Calculated properties

PbHgSe2 (Pmc21); hybrid DFT (HSE06); E_form -0.36 eV/atom
ZnMn2TiO6 (R3); PET-OMat-S (machine-learned potential); mean atomic volume 10.8 A^3/atom